Simulation summary

| formula | symmetry | case | functional | calculated band gap [eV] |
|---|---|---|---|---|
| SrSnS2 | P21/m | (010) surface, 10.4 Å film | HISS | 1.2 |